First-principles data

Hf6ZnBi2 (space group P-62m); SOGGA11; formation energy from the elements: -0.3 eV atom⁻¹
InScO3 (space group R3m); PBEsol; volume: 13 A^3/atom
SrAgSn (space group P-62m); PET-MAD-S 1.6 (machine-learned potential); C44: 26.00 GPa; Hill-averaged Poisson ratio: 0.298; polycrystalline P-wave velocity: 3.274 km/s; speed of sound (shear waves, polycrystal): 1.757 km/s; θD^el: 194.7 K
Rb2YBiS4 (space group P2/m); mBJ; hole effective mass (harmonic mean over directions): 0.712 m0
K2HgSnSe4 (space group I-42m); DD-r2SCANH; calculated VBM–CBM gap: 2.8 eV [observed: K2HgSnSe4 (tetragonal): band gap 2.01 eV]
VSn3S7Se (space group P3m1), -2% biaxial strain in the (0001) plane; rVV10; a: 3.613 angstrom; length of lattice vector c: 23.61 angstrom; D_calc: 4.419 g/cm^3; avg. NN distance rNN: 2.565 angstrom; shortest Sn nearest-neighbour distance: 2.585 angstrom; longest Sn–X distance (X = first-shell neighbor): 2.699 angstrom
CoPdNi (space group Imm2), +0.8% biaxial strain in the (001) plane; MACE-MPA-0 (machine-learned potential); strain energy per atom: 1.537 meV/atom; average in-plane stress (tensile positive): 2.417 GPa
Ta2Mo5 (space group C2/m); PBEsol; formation energy from the elements: -0.1 eV atom⁻¹
La2Pt3Pd4 (space group Fmmm); r2SCAN; formation energy from the elements: -0.8 eV atom⁻¹
MnPd5As (space group P4/mmm), -3% biaxial strain in the (001) plane, other dimensions held; PET-OMat-S (machine-learned potential) (remark: not the ground state); strain energy per atom: 30.62 meV/atom; average in-plane stress (tensile positive): -11.20 GPa
BaNi4O7 (space group P63/m); r2SCAN+rVV10; volume: 12 A^3/atom
W2SnS6 (space group P3m1), -3% biaxial strain in the (0001) plane, other dimensions held; r2SCAN+D3(BJ); avg. NN distance rNN: 2.435 angstrom; shortest Sn nearest-neighbour distance: 2.483 angstrom; longest Sn–X distance (X = first-shell neighbor): 2.484 angstrom
β1-trinickel silicide; PBEsol; N(E) within ~0.2 eV of EF: 0.552 states/eV per atom; average Fermi velocity: 1.506 10⁵ m/s
Au2GaPb2 (space group Cmc21); HISS; N(E) within ~0.2 eV of EF: 0.237 states/eV per atom
Sn2HgZn2Te5 (space group R3m); HSE06; calculated VBM–CBM gap: 0.3 eV
Ag7Pt (space group C2/m); HSE06; calculated VBM–CBM gap: 0.0 eV
La2MoO6 (space group Ccce); PBEsol (remark: doubtful); average electron effective mass: 2.51 m0
Sn2GeSe3 (space group C2/c); r2SCAN; formation energy from the elements: -0.3 eV atom⁻¹
Rb2Au6SnPb (space group R3m); r2SCAN; formation energy from the elements: -0.2 eV atom⁻¹
W2CrS4Se2 (space group P3m1); rev-vdW-DF2; calculated minimum direct band gap: 0.803 eV
SmSF (space group P4/nmm), at 4 GPa; HSE06; largest single-site spin moment (m_max): 4.919 μB
CuInSeS (space group P-4); PET-MAD-S 1.6 (machine-learned potential); bulk modulus B: 63 GPa
CdAl4SbAs3Se (space group Pm), +2.25% biaxial strain in the (100) plane; HSE06; calculated VBM–CBM gap: 1.5 eV
titanium nitride bromide (space group R-3m), +1.5% biaxial strain in the (0001) plane; PET-OMat-S+D3(BJ) (machine-learned potential); strain energy per atom: 4.455 meV/atom; average in-plane stress (tensile positive): 2.884 GPa
Ba3Sc2O7 (space group I4/mmm); LAK; calculated VBM–CBM gap: 0.0 eV
NaRhF6 (space group R-3); AM05; magnetic moment: 0.2 Bohr magnetons per atom
Ti5NbAl2C4 (space group P3m1); PET-OMAD-S (machine-learned potential) (remark: without LO-TO splitting); maximum zone-center phonon frequency (no LO-TO splitting): 667 1/cm
Ba2HgSe2F2 (space group P-4m2); PBEsol; θD^el: 219.4 K
Zn5STe4 (space group I-4); PBEsol; hole effective mass (harmonic mean over directions): 0.224 m0; median optical excitation energy: 4.443 eV
Ge3SeSTe (space group C2/c); SevenNet-0 (machine-learned potential); formation energy from the elements: -0.1 eV atom⁻¹
VPt2S6 (space group R-3), spins alternating (10-11) planes; r2SCAN+rVV10; magnetic moment: 0.0 Bohr magnetons per atom
Cs3In3P2 (space group R-3m); SevenNet-0 (machine-learned potential) (remark: doubtful: it relaxed to a cell whose proportions differ from the given one's by over 8%; without LO-TO splitting); maximum zone-center phonon frequency (no LO-TO splitting): 204 1/cm